LDA run on InCaO2Cl (C2/m, No. 12), (100) surface plane, film thickness 10.8 Å (remark: doubtful: it includes the strain energy of another functional's geometry) finished: surface energy = 0.9 J/m²
r2SCAN+D3(BJ) run on SnSr2 (Pnma, No. 62), (001) surface plane, film thickness 10.0 Å finished: surface energy = 0.7 J/m²
PBEsol run on In4GaNAs4 (I-4), (100) surface, 9.1 Å film finished: surface energy = 0.8 J/m²
r2SCAN run on IrKSe2 (R-3m, No. 166), (11-20) surface plane, film thickness 9.7 Å finished: surface energy = 0.8 J/m²
HSE06 run on GaNi3Mn (C2/c, No. 15), (010) surface plane, film thickness 12.9 Å (remark: doubtful: it includes the strain energy of another functional's geometry) finished: surface energy = 1.8 J/m²
PBEsol run on SnVTi (I4/mmm, No. 139), (001) surface plane, film thickness 21.4 Å finished: surface energy = 1.0 J/m²
PET-OMAD-S (machine-learned potential) run on Nb6WRh (I4/mmm), (100) surface, 11.4 Å film finished: surface energy = 2.3 J/m²
LDA run on Al5Rh4Ir (P4/mmm, No. 123), (101) surface plane, film thickness 11.7 Å (remark: doubtful: it includes the strain energy of another functional's geometry) finished: surface energy = 3.0 J/m²